{"formula": "intermetallic Rb₂Au₃Sn₂", "sg": "#14", "xc": "DFT-r2SCAN", "plasma frequency [eV]": 1.81, "rms Fermi velocity [×10⁵ m/s]": 3.59, "resistivity times mean free path [×10⁻¹⁶ Ω m²]": 57.6, "lowest plasma frequency [eV]": 1.65, "highest plasma frequency [eV]": 1.89, "resistivity times mean free path along best axis [×10⁻¹⁶ Ω m²]": 53.2}
{"formula": "intermetallic Cr₃MnIr₁₂", "sg": "#123", "xc": "DFT-r2SCAN", "remark": "metallic, and in good metals electrons carry most of the heat", "bulk over shear modulus": 1.48, "longitudinal sound speed [km/s]": 5.58, "transverse sound speed [km/s]": 3.33, "mean sound speed [km/s]": 3.68, "Debye temperature [K]": 457, "minimum lattice thermal conductivity [W/(m K)]": 1.2}
{"formula": "Pu₅Si₃ (plutonium silicide)", "sg": "#140", "xc": "DFT-r2SCAN", "net magnetic moment [μB per atom]": 3.61}
{"formula": "Y3Sc2S7", "sg": "Cm", "xc": "DFT-r2SCAN", "volume [Å³ per atom]": 21.3}